Computed values

Within r2SCAN, the SrCa₃Zr₁₆C₁₂N₈ (011̄8) surface (space group R3̄m, No. 166) is found to have a surface energy of 1.8 J/m².

the Ca₂BeN₂ (010) surface (space group Ibam, No. 72) was studied in r2SCAN, where its surface energy equals 0.8 J/m².

the PdRuIr₂Te₈ (011̄) surface (space group P1̄, No. 2) was studied in r2SCAN+rVV10, where its surface energy equals 0.8 J/m².

Within r2SCAN+U+rVV10, the V₂O₅ (110) surface (space group P4₂/m, No. 84) is found to have a surface energy of 0.3 J/m².

the HfAu (101) surface (space group Cmcm, No. 63) was studied in r2SCAN, where its surface energy equals 1.5 J/m².

The (11-20) surface of W2Be17 (space group R-3m) was studied in r2SCAN+rVV10, where its surface energy equals 2.8 J/m².

the Be₃ZnPo₄ (101̄0) surface (space group P3m1, No. 156) was studied in r2SCAN+rVV10, where its surface energy equals 0.4 J/m².

the Bi₃AsTe₃ (102) surface (space group P2₁/m, No. 11) was studied in r2SCAN+rVV10, where its surface energy equals 0.3 J/m².

the KPtGa₆ (102) surface (space group P4/mmm, No. 123) was studied in r2SCAN, where its surface energy equals 0.8 J/m².

Within r2SCAN, the (20-3) surface of Mg4Zn3O7 (space group C2/m) is found to have a surface energy of 1.0 J/m².

The (110) surface of Ti6Co8Be15 (space group Fm-3m) was studied in r2SCAN, where its surface energy equals 2.5 J/m².

Within r2SCAN+rVV10, the Li₃InSe₂Cl₂ (101) surface (space group P4̄m2, No. 115) is found to have a surface energy of 0.5 J/m².